Calculated properties

Formula; Case; Method; Remark; Result
amorphous SiO2 of ordinary density, built by bond switching; one HF molecule, at one cell's bottleneck, in a ring of 7 Si and 7 O atoms, centred 2.41 Å from the nearest atom of the undisturbed glass, closest contact H to O 1.66 Å, at the transition state; r2SCAN+rVV10; the glass is a bond-switching model; "net charge of the molecule from Bader analysis -0.04 e; molecular bond length d 0.950 Å; max. atomic displ. (host atoms) 0.24 Å; glass-network distortion energy ΔE_dist 0.13 eV"
amorphous-phase TiSi₂O₆; one triplet O2 molecule, at rest in the lowest-energy site of one cell, centered 3.2 Å from the nearest atom of the pristine glass, shortest contact O–Ti 2.95 Å; r2SCAN+rVV10; "a learned potential made the glass; bonds of the glass change; the search can miss sites where the gas takes an electron or reacts"; "net charge of the molecule from Bader analysis -0.02 e; fraction of the free-molecule spin retained on the molecule 0.99; molecular bond length d 1.224 Å; max. atomic displ. (host atoms) 0.71 Å; glass-network distortion energy ΔE_dist 0.02 eV"
amorphous-phase GeS₂; one HCl molecule, at one cell's bottleneck, in a ring of 12 Ge and 12 S atoms, centred 2.68 Å from the nearest atom of the undisturbed glass, closest contact H to S 2.26 Å, at the transition state; r2SCAN+rVV10; "a learned potential made the glass; for the intact gas, which may also react with the glass; the top is approximate, as no saddle converged"; "net charge of the molecule from Bader analysis -0.04 e; molecular bond length d 1.295 Å; max. atomic displ. (host atoms) 0.45 Å; glass-network distortion energy ΔE_dist 0.24 eV"
amorphous-phase Al₃O₃N; one N2 molecule, at rest in the lowest-energy site of one cell, centered 2.11 Å from the nearest atom of the pristine glass, shortest contact N–Al 2.33 Å; r2SCAN+rVV10; "a learned potential made the glass; for the intact gas, which may also react with the glass"; "net charge of the molecule from Bader analysis -0.24 e; molecular bond length d 1.119 Å; max. atomic displ. (host atoms) 0.40 Å; glass-network distortion energy ΔE_dist 0.68 eV"
amorphous-phase ZrSiO₄; one N2 molecule, at one cell's bottleneck, in a ring of 5 Zr, 4 Si and 9 O atoms, centred 1.87 Å from the nearest atom of the undisturbed glass, closest contact N to O 2.45 Å, at the transition state; r2SCAN+rVV10; "a learned potential made the glass; bonds of the glass change"; "net charge of the molecule from Bader analysis -0.04 e; molecular bond length d 1.112 Å; max. atomic displ. (host atoms) 1.32 Å; glass-network distortion energy ΔE_dist 0.84 eV"
Si₂₂C₂₂O₃₃H₆₆ supercell representing low-k OSG (SiCOH) with one terminal methyl per Si; one NO molecule, guest at the saddle point, in the migration bottleneck of one glass model, centred 2.22 Å from the nearest atom before gas insertion, tightest contact O to H 2.39 Å; r2SCAN+rVV10; "the glass is a bond-switching model; the search can miss sites where the gas takes an electron or reacts; the gas only turns or shifts at the saddle; the barrier is only a lower bound for its path; a lower path may be missing"; "net charge of the molecule from Bader analysis -0.03 e; fraction of the free-molecule spin retained on the molecule 0.97; molecular bond length d 1.166 Å; max. atomic displ. (host atoms) 1.16 Å; glass-network distortion energy ΔE_dist 0.21 eV"
amorphous-phase GeSe; one H2O molecule, at one cell's bottleneck, in a ring of 8 Ge and 6 Se atoms, centred 2.29 Å from the nearest atom of the undisturbed glass, closest contact O to Ge 2.09 Å, at the transition state; r2SCAN+rVV10; "a learned potential made the glass; a lower path may be missing"; "net charge of the molecule from Bader analysis -0.07 e; maximum intramolecular bond distance 1.006 Å; max. atomic displ. (host atoms) 1.54 Å; glass-network distortion energy ΔE_dist 1.33 eV"
amorphous SnO2; one H2 molecule, at one cell's lowest site, centred 2.7 Å from the nearest atom of the undisturbed glass, closest contact H to O 2.45 Å, at rest; r2SCAN+rVV10; "a learned potential made the glass; for the intact gas, which may also react with the glass"; "net charge of the molecule from Bader analysis 0.01 e; molecular bond length d 0.750 Å; max. atomic displ. (host atoms) 0.04 Å; glass-network distortion energy ΔE_dist 0.01 eV"
amorphous HfAl2O5; one H2 molecule, at one cell's bottleneck, in a ring of 4 Al, 2 Hf and 6 O atoms, centred 1.5 Å from the nearest atom of the undisturbed glass, closest contact H to O 2.08 Å, at the transition state; r2SCAN+rVV10; "a learned potential made the glass; for the intact gas, which may also react with the glass"; "net charge of the molecule from Bader analysis -0.03 e; molecular bond length d 0.739 Å; max. atomic displ. (host atoms) 0.65 Å; glass-network distortion energy ΔE_dist 0.65 eV"
amorphous-phase Na₂Si₂O₅; one N2 molecule, at rest in the lowest-energy site of one cell, centered 2.44 Å from the nearest atom of the pristine glass, shortest contact N–Na 2.48 Å; r2SCAN+rVV10; a learned potential made the glass; "net charge of the molecule from Bader analysis -0.04 e; molecular bond length d 1.110 Å; max. atomic displ. (host atoms) 0.24 Å; glass-network distortion energy ΔE_dist 0.09 eV"